First-principles data

When the La_Hf–Zr_Hf complex in baddeleyite-type HfO2 (charge +2, spin 3/2, about C1 symmetry, nucleus: O with 1 Zr at 2.10 Å, 2 Hf at 2.10 to 2.24 Å and 1 O at 2.31 Å, 8.02 Å from the atom with the most spin) is calculated with HSE, the isotropic ¹⁷O hyperfine coupling a is -17.9 MHz, the axial ¹⁷O hyperfine coupling b (A∥ = a + 2b) is -22.7 MHz, the quadrupole coupling eQVzz/h of ¹⁷O is -6.97 MHz, the field-gradient asymmetry η is 0.23, the net spin on the atom (in its Voronoi cell) is 0.426 electrons and the net s spin on the atom (in its PAW sphere) is 0.010 electrons.